With DFT-r2SCAN, we obtain for an In atom (bonded to 5 O; 3.03 Å from the defect) at an O vacancy holding one H (charge -1; as H on metal; the missing O was bonded to 1 In, 1 Ga and 2 Zn; nearest metals Zn at 1.8 Å, In at 2.0 Å, Ga at 2.2 Å, Zn at 2.3 Å and In at 3.4 Å) in InGaZnO4 (amorphous, quench rate = 270 K/ps) (remark: such values missed their lab check, which had only other elements; a learned potential made the glass; it may ionize in a larger cell; metals trap two of the electrons, and in HSE06 such forms are almost never as stable as charge +1; includes a lasting rearrangement of the glass; the sign means little, as η is near 1) a ¹¹⁵In quadrupole coupling C_Q (eQV_zz/h) of 164 MHz and an EFG asymmetry parameter η of 0.90.

With HSE06 on r2SCAN geometries, we obtain for an In atom (bonded to 5 O; 2.61 Å from the defect) at interstitial H (charge -1; as a hydroxyl; nearest metals Zn at 2.5 Å, Zn at 2.6 Å, In at 2.6 Å, In at 2.8 Å and Ga at 2.8 Å) in amorphous indium gallium zinc oxide with an atomic ratio of In:Ga:Zn = 2:1:1 (remark: such values missed their lab check, which had only other elements; a learned potential made the glass; metals trap two of the electrons, and in HSE06 such forms are almost never as stable as charge +1; includes a lasting rearrangement of the glass) a ¹¹⁵In quadrupole coupling C_Q (eQV_zz/h) of -156 MHz.

Calculations on an In atom (bonded to 5 O at 2.10 to 2.20 Å) in a-In-Zn-O (cation ratio In:Zn = 1:3) (sample 1, generated by quenching, no defect introduced) with LAK on r2SCAN geometries (remark: such values missed their lab check, which had only other elements; a learned potential made the glass; the sign means little, as η is near 1) yield a ¹¹⁵In quadrupole coupling C_Q (eQV_zz/h) of 217 MHz.

Calculations on an In atom (bonded to 5 O and 1 H; to 6 O without the defect; 2.00 Å from the defect) at an O vacancy holding two H (charge 0; as two H on metals; the missing O was bonded to 3 In; nearest metals In at 2.1 Å, In at 2.1 Å, In at 2.1 Å, Ga at 3.2 Å and Zn at 3.7 Å) in amorphous indium gallium zinc oxide with an atomic ratio of In:Ga:Zn = 1:2:1 with DFT-r2SCAN (remark: such values missed their lab check, which had only other elements; a learned potential made the glass) yield a ¹¹⁵In quadrupole coupling C_Q (eQV_zz/h) of 182 MHz and an EFG asymmetry parameter η of 0.51.

With LAK on r2SCAN geometries, we obtain for an In atom (bonded to 6 O; to 5 O without the defect; 2.97 Å from the defect) at interstitial H (charge -1; as a hydroxyl; nearest metals Ga at 2.4 Å, In at 2.8 Å, In at 3.0 Å, In at 3.1 Å and In at 3.1 Å) in amorphous In-Ga-Zn oxide (In:Ga:Zn = 10:1:1) (remark: such values missed their lab check, which had only other elements; a learned potential made the glass; metals trap two of the electrons, and in HSE06 such forms are almost never as stable as charge +1; includes a lasting rearrangement of the glass) a ¹¹⁵In quadrupole coupling C_Q (eQV_zz/h) of 169 MHz.

With r2SCAN with semicore states, we obtain for an In atom (bonded to 6 O at 2.08 to 2.58 Å) in a-In-Ga-O (cation ratio In:Ga = 3:1) (sample 2, generated by quenching, no defect introduced) (remark: such values missed their lab check, which had only other elements; a learned potential made the glass; the sign means little, as η is near 1) a ¹¹⁵In quadrupole coupling C_Q (eQV_zz/h) of -312 MHz.

Calculations on an In atom (bonded to 6 O at 2.11 to 2.30 Å) in amorphous indium gallium zinc oxide with an atomic ratio of In:Ga:Zn = 2:1:2 (sample 3, generated by quenching, no defect introduced) with DFT-r2SCAN (remark: such values missed their lab check, which had only other elements; a learned potential made the glass) yield a ¹¹⁵In quadrupole coupling C_Q (eQV_zz/h) of 192 MHz and an EFG asymmetry parameter η of 0.68.

With HSE06 on r2SCAN geometries, we obtain for an In atom (bonded to 5 O; to 6 O without the defect; 3.43 Å from the defect) at interstitial H (charge -1; as H on metal; nearest metals In at 1.9 Å, In at 2.0 Å, In at 2.8 Å, In at 3.1 Å and In at 3.4 Å) in amorphous indium gallium zinc oxide with an atomic ratio of In:Ga:Zn = 2:2:1 (remark: such values missed their lab check, which had only other elements; a learned potential made the glass; usually not the lowest form at this charge; the sign means little, as η is near 1) a ¹¹⁵In quadrupole coupling C_Q (eQV_zz/h) of -267 MHz.

With LAK on r2SCAN geometries, we obtain for an In atom (bonded to 5 O; 2.84 Å from the defect) at an O vacancy (charge +2; the missing O was bonded to 2 In, 1 Ga and 1 Zn; nearest metals Zn at 2.5 Å, In at 2.8 Å, Ga at 2.8 Å, In at 3.3 Å and In at 3.5 Å) in amorphous indium gallium zinc oxide with an atomic ratio of In:Ga:Zn = 3:2:1 (remark: such values missed their lab check, which had only other elements; a learned potential made the glass; includes a lasting rearrangement of the glass) a ¹¹⁵In quadrupole coupling C_Q (eQV_zz/h) of -391 MHz.

Calculations on an In atom (bonded to 6 O; 3.90 Å from the defect) at an O vacancy holding two H (charge +2; as one H on metal and a hydroxyl; the missing O was bonded to 4 In; nearest metals In at 2.0 Å, In at 2.3 Å, In at 2.4 Å, In at 3.0 Å and In at 3.7 Å) in a-In2O3 with LAK on r2SCAN geometries (remark: such values missed their lab check, which had only other elements; a learned potential made the glass) yield a ¹¹⁵In quadrupole coupling C_Q (eQV_zz/h) of 164 MHz.

Calculations on an In atom (bonded to 6 O; 3.99 Å from the defect) at an O vacancy holding one H (charge -1; as H on metal; the missing O was bonded to 3 In and 1 Zn; nearest metals Zn at 1.7 Å, In at 2.1 Å, In at 2.4 Å, In at 2.5 Å and In at 3.5 Å) in amorphous indium gallium zinc oxide with an atomic ratio of In:Ga:Zn = 3:1:2 with HSE06 on r2SCAN geometries (remark: such values missed their lab check, which had only other elements; a learned potential made the glass; it may ionize in a larger cell; metals trap two of the electrons, and in HSE06 such forms are almost never as stable as charge +1) yield a ¹¹⁵In quadrupole coupling C_Q (eQV_zz/h) of 62 MHz.

With DFT-r2SCAN, we obtain for an In atom (bonded to 5 O; 3.80 Å from the defect) at interstitial H (charge -1; as H on metal; nearest metals Zn at 1.7 Å, In at 2.0 Å, Zn at 2.5 Å, Ga at 3.1 Å and Zn at 3.1 Å) in amorphous In-Ga-Zn oxide (In:Ga:Zn = 1:1:2) (remark: such values missed their lab check, which had only other elements; a learned potential made the glass; usually not the lowest form at this charge; the sign means little, as η is near 1) a ¹¹⁵In quadrupole coupling C_Q (eQV_zz/h) of 183 MHz and an EFG asymmetry parameter η of 0.96.

With DFT-r2SCAN, we obtain for an In atom (bonded to 5 O and 1 H; to 5 O without the defect; 2.17 Å from the defect) at an O vacancy holding one H (charge +1; as H on metal; the missing O was bonded to 3 In and 1 Zn; nearest metals In at 1.9 Å, In at 2.5 Å, In at 2.5 Å, Zn at 2.6 Å and In at 3.3 Å) in amorphous In-Ga-Zn oxide (In:Ga:Zn = 5:1:3) (remark: such values missed their lab check, which had only other elements; a learned potential made the glass; includes a lasting rearrangement of the glass; the sign means little, as η is near 1) a ¹¹⁵In quadrupole coupling C_Q (eQV_zz/h) of 248 MHz and an EFG asymmetry parameter η of 0.99.

With LAK on r2SCAN geometries, we obtain for an In atom (bonded to 5 O; to 4 O without the defect; 3.92 Å from the defect) at an O vacancy (charge 0; the missing O was bonded to 2 In and 1 Zn; nearest metals In at 1.7 Å, Zn at 2.0 Å, In at 2.2 Å, In at 3.1 Å and Zn at 3.8 Å) in a-In-Zn-O (cation ratio In:Zn = 1:1) (remark: such values missed their lab check, which had only other elements; a learned potential made the glass) a ¹¹⁵In quadrupole coupling C_Q (eQV_zz/h) of -223 MHz.

With LAK on r2SCAN geometries, we obtain for an In atom (bonded to 6 O; 3.13 Å from the defect) at an O vacancy holding two H (charge 0; as two H on metals; the missing O was bonded to 3 In and 1 Ga; nearest metals In at 2.2 Å, In at 2.2 Å, In at 2.2 Å, Ga at 2.3 Å and In at 3.1 Å) in amorphous indium gallium zinc oxide with an atomic ratio of In:Ga:Zn = 4:1:1 (remark: such values missed their lab check, which had only other elements; a learned potential made the glass) a ¹¹⁵In quadrupole coupling C_Q (eQV_zz/h) of 124 MHz.

Calculations on an In atom (with a share of the trapped electrons; neighbours O at 2.17, 2.25, 2.28 and 2.53 Å; nearest metal In at 3.10 Å; 3.25 Å from the defect) at an O vacancy (charge 0; the missing O was bonded to 2 In and 2 Zn; nearest metals In at 2.1 Å, Zn at 2.1 Å, Zn at 2.6 Å, In at 3.2 Å and In at 3.5 Å) in amorphous indium gallium zinc oxide with an atomic ratio of In:Ga:Zn = 4:2:3 with LAK on r2SCAN geometries (remark: such values missed their lab check, which had only other elements; a learned potential made the glass; it may ionize in a larger cell; includes a lasting rearrangement of the glass) yield a ¹¹⁵In quadrupole coupling C_Q (eQV_zz/h) of -287 MHz and an EFG asymmetry parameter η of 0.44.

Calculations on an In atom (bonded to 5 O; 2.95 Å from the defect) at interstitial H (charge -1; as a hydroxyl; nearest metals In at 2.4 Å, In at 2.5 Å, In at 2.9 Å, Ga at 2.9 Å and Ga at 3.3 Å) in amorphous indium gallium zinc oxide with an atomic ratio of In:Ga:Zn = 3:1:1 with LAK on r2SCAN geometries (remark: such values missed their lab check, which had only other elements; a learned potential made the glass; metals trap two of the electrons, and in HSE06 such forms are almost never as stable as charge +1) yield a ¹¹⁵In quadrupole coupling C_Q (eQV_zz/h) of 159 MHz.

Calculations on an In atom (bonded to 5 O at 2.02 to 2.30 Å) in a-In-Ga-O (cation ratio In:Ga = 1:1) (sample 3, generated by quenching, no defect introduced) with LAK on r2SCAN geometries (remark: such values missed their lab check, which had only other elements; a learned potential made the glass; the sign means little, as η is near 1) yield a ¹¹⁵In quadrupole coupling C_Q (eQV_zz/h) of -184 MHz.

Calculations on an In atom (bonded to 4 O; 2.86 Å from the defect) at interstitial H (charge -1; as H on metal; nearest metals Zn at 1.6 Å, In at 1.9 Å, In at 2.9 Å, Zn at 3.1 Å and In at 3.5 Å) in a-In-Zn-O (cation ratio In:Zn = 5:1) with LAK on r2SCAN geometries (remark: such values missed their lab check, which had only other elements; a learned potential made the glass; usually not the lowest form at this charge; the sign means little, as η is near 1) yield a ¹¹⁵In quadrupole coupling C_Q (eQV_zz/h) of -165 MHz.

With DFT-r2SCAN, we obtain for an In atom (bonded to 5 O at 2.03 to 2.35 Å) in amorphous indium gallium zinc oxide with an atomic ratio of In:Ga:Zn = 1:4:1 (sample 2, generated by quenching, no defect introduced) (remark: such values missed their lab check, which had only other elements; a learned potential made the glass) a ¹¹⁵In quadrupole coupling C_Q (eQV_zz/h) of -300 MHz and an EFG asymmetry parameter η of 0.30.

Calculations on an In atom (bonded to 5 O; 3.24 Å from the defect) at an O vacancy holding two H (charge +2; as one H on metal and a hydroxyl; the missing O was bonded to 2 Ga and 1 Zn; nearest metals Ga at 1.8 Å, Zn at 1.9 Å, Ga at 2.0 Å, Ga at 3.2 Å and Ga at 3.4 Å) in amorphous In-Ga-Zn oxide (In:Ga:Zn = 1:1:4) with DFT-r2SCAN (remark: such values missed their lab check, which had only other elements; a learned potential made the glass) yield a ¹¹⁵In quadrupole coupling C_Q (eQV_zz/h) of -103 MHz and an EFG asymmetry parameter η of 0.88.

With LAK on r2SCAN geometries, we obtain for an In atom (bonded to 5 O at 2.08 to 2.28 Å) in amorphous indium gallium zinc oxide with an atomic ratio of In:Ga:Zn = 5:1:6 (sample 3, generated by quenching, no defect introduced) (remark: such values missed their lab check, which had only other elements; a learned potential made the glass) a ¹¹⁵In quadrupole coupling C_Q (eQV_zz/h) of -266 MHz.